Computed values

At the r2SCAN meta-GGA level, heavily arsenic-doped 3C-SiC (F-43m, doping concentration 1.5×10²¹ cm⁻³, 3.12% C-site substitution) (neutral dopants in a periodic supercell, lattice constants fixed at the undoped r2SCAN values, -43m site symmetry) (remark: not checked against measurements) shows an average As nearest-neighbor distance of 2.192 Å, an As off-centering distance of 0.00 Å and an average first-shell distance around the replaced atom in the undoped lattice of 1.887 Å.

According to r2SCAN meta-GGA, Si3Ge (space group P-4m2) with 4.17% of the Si atoms replaced by As (1.5×10²¹ cm⁻³) (ordered alloy, periodic array of neutral dopants, site beside 2 Si and 2 Ge, at the undoped r2SCAN lattice, site symmetry mm2) (remark: not checked against measurements; another form is close in energy, and other methods may prefer it) has an average As nearest-neighbor distance of 2.458 Å, a shortest bond length around As of 2.426 Å, a longest As nearest-neighbor bond length of 2.489 Å, an As off-centering distance of 0.01 Å and an average first-shell distance around the replaced atom in the undoped lattice of 2.379 Å.